DFT results

Ti17Ru25Rh6Ge16 [I-43m]; r2SCAN; density ρ: 9.58 g/cm^3; energy above the lowest-energy combination of other phases: 55 meV/atom; cohesive energy (E_coh): 5.91 eV/atom; DOS at EF: 0.36 per eV per atom